* BaAu2SnS4 [I222], substitutional oxygen on the sulfur site, substituted fraction x = 1/16: HSE06 calculated widest gap near the Fermi level 1.784 eV, calculated gap between filled and empty levels 1.784 eV
* Sr2ZrO4 [Pbam], substitutional phosphorus on the oxygen site (5-fold site), substituted fraction x = 1/16: r2SCAN (remark: doubtful) calculated widest gap near the Fermi level 1.383 eV